DFT results

Crystal	System	Theory	Remark	Result
NH2/NH-terminated β-Si3N4(0001) (6.0 NH2 nm⁻², 6.0 NH nm⁻²)	reaction N-H* + AlMe2Cl → N-AlMeCl* + CH4 (first ligand exchange), surface cell area 1.50 nm²	HSE06-D3(BJ)//r2SCAN+rVV10	r2SCAN+rVV10 missed its lab check on barriers	activation barrier relative to the adsorbed state 1.45 eV; transition-state energy relative to the separated reactants -0.45 eV; reverse reaction barrier relative to the adsorbed product state 1.16 eV
amorphous SiO2 with an OH coverage of 4.1 nm⁻²	etch step (*O)SiF3 + HCl(g) → *OH + SiClF3(g) (HCl breaking the last Si-O back bond; once the site has reacted with 2 HF), Si site with initial d(Si–F) = 1.57, 1.57, 1.57 Å and d(Si–O) = 1.59 Å, 1.45 nm² supercell	r2SCAN+rVV10	this method missed its lab check on barriers; one patch of a glass that a learned potential made; one site of one small amorphous model; the surface is metastable, as it has a lower form	activation barrier relative to the adsorbed state 1.45 eV; transition-state energy relative to the separated reactants 0.84 eV; activation energy of the reverse reaction, measured from the adsorbed products 0.54 eV
H-terminated Ge(110) except at the reaction site	reaction H2Se(g) → SeH* + H* (dissociative adsorption) at two bonded surface atoms (bare Ge and bare Ge), surface cell area 1.36 nm²	HSE06-D3(BJ)//r2SCAN+rVV10 with a ωB97M-V cluster correction	r2SCAN+rVV10 missed its lab check on barriers	activation barrier relative to the adsorbed state 0.48 eV; transition-state energy relative to the separated reactants -0.30 eV; E_a,rev 1.84 eV
adsorbate-free m-ZrO2(-111)	etch step NF3(g) → 2 F (each on 1 Zr) + F (on 2 Zr) + N (on 1 O), which forms NO, where the NO is held as a cation (NF3 breaking its N-F bond), surface unit cell of 1.33 nm²	rev-vdW-DF2//r2SCAN+rVV10	not checked against measurements	activation barrier relative to the adsorbed state 0.17 eV; transition-state energy relative to the separated reactants -0.16 eV; reverse reaction barrier 4.97 eV; effective activation energy E_a,eff (largest uphill climb from any state to a later one) 0.17 eV
clean Si(001)-2×1	reaction PH3(g) → PH2* + H* (dissociative adsorption) at neighbouring atoms of two dimers in one row (bare Si and bare Si), 2.36 nm² cell	rev-vdW-DF2//r2SCAN+rVV10	r2SCAN+rVV10 missed its lab check on barriers; the path was followed in a higher electronic state	activation barrier relative to the adsorbed state 0.41 eV; transition-state energy relative to the separated reactants -0.73 eV; E_a,rev 1.11 eV
H-passivated Si0.5Ge0.5(001)-2×1, except at the reaction site, pseudomorphic to Si with −2.0% in-plane strain	reaction Cl* + H* → HCl(g) (recombinative desorption) at neighbouring atoms of two dimers in one row (Si-Cl and Si-H), surface cell area 2.36 nm²	r2SCAN+rVV10	this method missed its lab check on barriers; a lower path may exist; one random arrangement of the alloy; the saddle may be that of another motion	barrier height 3.12 eV; reverse reaction barrier relative to the adsorbed product state 0.15 eV; max(E_j − E_i) over all states i and later states j of the reaction path, including the desorbed state 3.23 eV
InAs(110) surface without adsorbates	reaction Bi (adatom) + As (top layer) → Bi (top layer) + As (adatom) (an adatom's exchange into the top layer), surface cell area 1.57 nm²	r2SCAN+rVV10	not checked against measurements; a lower path may exist	barrier height 1.16 eV; E_a,rev 0.56 eV
amorphous HfO2 with 6.7 F/nm²	ligand transfer F* + AlCl(CH3)2 → CH3* + AlFCl(CH3), which hands CH3 to a top Hf atom (originally bonded to 5 F and 1 O), surface unit cell of 1.19 nm²	rev-vdW-DF2//r2SCAN+rVV10	r2SCAN+rVV10 missed its lab check on barriers; one patch of a glass that a learned potential made; the barrier may be largely the molecule's release from another site; the surface is metastable, as it has a lower form	activation barrier relative to the adsorbed state 0.96 eV; transition-state energy relative to the separated reactants -0.67 eV; activation energy of the reverse reaction, measured from the adsorbed products 0.36 eV; largest cumulative energy rise from any state to a later one on the reaction and desorption pathway 1.97 eV
Cu2O(100) slab with 5.6 bridge-bonded OH per nm² (native Cu oxide model)	reaction Hf(OtBu)4 → Hf(OtBu)3* + OtBu* (with further changes of bonds; Hf(OtBu)4 = tetrakis(tert-butoxo)hafnium), 1.43 nm² surface unit cell	HSE06-D3(BJ)//r2SCAN+rVV10	r2SCAN+rVV10 missed its lab check on barriers; crowded by its periodic images; includes a rearrangement of the surface	activation energy from the adsorbed state 0.66 eV